Computed values

We ran HSE12s on NiAgCuAl (Pmmm) (+3% biaxial strain in the (001) plane) and found that its density of states within about 0.2 eV of the Fermi level is 0.295 states/eV per atom and its mean Fermi velocity is 8.966 10⁵ m/s.
When ScAuTe2 (R-3m) is calculated with r²SCAN, the lattice constant a is 4.220 Å, the lattice constant c is 20.55 Å, the density is 7.811 g/cm³ and the mean distance to the nearest neighbour is 2.973 Å.